SbBO3 (Cc, No. 9) by r2SCAN+rVV10 => hole mass 10° off [10−1] 0.98 mₑ, hole mass 25° off [101] 1.5 mₑ, hole mass along the b-axis 1.7 mₑ
MgGe2Se3 (Immm, No. 71) by r²SCAN => hole mass along the b-axis 0.071 mₑ, effective mass of holes in the c direction 0.38 mₑ, m_h* along a 0.53 mₑ
NiAlAm3S7 (P63, No. 173) by r²SCAN => ab-plane hole mass 9.8 mₑ, effective mass of holes in the c direction 6.2 mₑ
BeSe (P63/mmc, No. 194) by r²SCAN => ab-plane hole mass 2.4 mₑ, effective mass of holes in the c direction 0.16 mₑ